Calculations on the (110) surface plane of xenotime-type HoAsO4 (thickness t = 7.5 Å) with hybrid DFT (HSE06) yield an electron affinity of 3.50 eV.

With DFT (LDA), we obtain for the (110) surface of Al2PSb [I-42d] (10.3 Å film) an electron affinity of 4.71 eV.

With DFT (r2SCAN), we obtain for a (110) film of Cs2In2As2S (about 12 Å thick (on the ordered crystal's own axes), with K for the outermost Cs) an electron affinity of 2.53 eV.

With DFT (PBEsol), we obtain for the (11-20) surface plane of AuLiH2 [#166] (thickness t = 11.0 Å) an electron affinity of 4.00 eV.

Calculations on the (10-10) surface plane of ZnMgSSe [#186] (thickness t = 3.5 Å) with DFT (r2SCAN) yield an electron affinity of 2.81 eV.

With DFT (r2SCAN), we obtain for a Li-on-Cu substitution in a sheet of CuGeO3 (1/6 substitution) an electron affinity of 6.87 eV.

Calculations on the (11-20) surface of Li3CuCl4 [R3m] (7.6 Å film) with hybrid DFT (HSE06) yield an electron affinity of 2.01 eV.

Calculations on the (100) surface plane of Cs2AsF5 [#107] (thickness t = 6.6 Å) with DFT (r2SCAN) yield an electron affinity of 1.13 eV.

Calculations on the (0001) surface plane of δ-Zr3Y4O12 (thickness t = 8.8 Å) with DFT (LDA) yield an electron affinity of 2.72 eV.

With DFT (PBEsol), we obtain for the (010) surface plane of Ga2InAsSb2 [#8] (thickness t = 6.5 Å) an electron affinity of 4.64 eV.

Calculations on the (100) surface plane of BiAlSr2O6 [#87] (thickness t = 5.6 Å) with DFT (r2SCAN) yield an electron affinity of 4.00 eV.

With DFT (LDA), we obtain for a 2D sheet of Bi2Sb2Se3Te3 an electron affinity of 5.23 eV.

Calculations on the (010) surface plane of HfPbO3 [#11] (thickness t = 5.1 Å) with DFT (PBEsol) yield an electron affinity of 2.36 eV.

When CuI (F-43m) is measured, the electron affinity is 2.1 eV. With rVV10, we obtain for a 2D sheet of CuI [#164] (2-layer) an electron affinity of 3.31 eV.

With HISS, we obtain for the (010) surface of In4GaPAs4 [Cm] (6.3 Å film) an electron affinity of 4.42 eV.

With hybrid DFT (HSE06), we obtain for the (110) surface plane of Cs2GeBr6 [#225] (thickness t = 15.1 Å) an electron affinity of 4.92 eV.

With DFT (PBEsol), we obtain for the (100) surface of CuIrS2 [P2/m] (11.8 Å film) an electron affinity of 3.83 eV.

With optB88-vdW, we obtain for a sheet of TiPtSe4 [C2/m] (1 layer) an electron affinity of 4.87 eV.

With TASK, we obtain for the (010) surface of RhAsS [Pca21] (5.8 Å film) an electron affinity of 4.23 eV.

Calculations on the (11-20) surface of Sc2SiSe [R-3m] (3.8 Å film) with vdW-DF2 yield an electron affinity of 3.87 eV.

With hybrid DFT (HSE06), we obtain for the (100) surface plane of CdBaAsF [#129] (thickness t = 8.8 Å) an electron affinity of 2.30 eV.

With hybrid DFT (HSE06), we obtain for the (010) surface plane of CuBaSbSe3 [#11] (thickness t = 4.1 Å) an electron affinity of 2.53 eV.

Calculations on the (11-20) surface of Zr3N4 [R-3m] (3.4 Å film) with DFT (PBEsol) yield an electron affinity of 3.11 eV.

With optB88-vdW, we obtain for a sheet of PtSe2Br2 [C2/m] (3 layers) an electron affinity of 5.38 eV.